Simulation summary

harmonic transition-state theory on RPBE//rev-vdW-DF2 run on the reaction Ir(C2H4)2(Cp)* → Ir(C2H4)(Cp)* + C2H4* on Ir(111) (remark: only an estimate, as no saddle converged; the reactant is unbound in this method, so this means little) finished: lg(k_fwd/s⁻¹) at 200 °C = 1.1, lg(k_fwd/s⁻¹) at 300 °C = 3.6, lg(k_fwd/s⁻¹) at 400 °C = 5.4
r²SCAN run on silicon, N–Ge defect pair (N_Si–Ge_Si), charge -1, C3v symmetry, local vibrational mode: the only one, 2-fold degenerate finished: fractional contribution of the defect's nitrogen atom to the kinetic energy of the mode = 0.78, mode KE fraction on one Si at 1.83 Å from defect N (max. of 3 values) = 0.07, 2nd highest kinetic energy distribution (KED) fraction among the 3 silicon atoms 1.83 Å from the defect's nitrogen = 0.07, kinetic energy fraction of the mode localised on the 3rd largest contributor of the 3 Si neighbours at 1.83 Å from the defect N = 0.07
r2SCAN+rVV10 with HSE06 band edges run on molybdenite (molybdenum disulphide) (space group P63/mmc, hexagonal), Si interstitial (remark: a lower state may be missing) finished: upper limit of the stable charge-state range = 2 e, lowest value of q among the stable charge states = -2 e
PBEsol ΔSCF on r2SCAN+rVV10 geometries run on gaseous methoxo(methyl)bis(methylcyclopentadienyl)hafnium (Hf(MeCp)2Me(OMe)), O atom (bonded to C and Hf), isolated molecule (remark: its lab check passed, but lacked some of these elements) finished: O 1s core-electron binding energy (CEBE) relative to vacuum after calibration to a single measured line = 536.62 eV, XPS chemical shift of O 1s vs. O bonded to 2 H in H2O(g) = -3.28 eV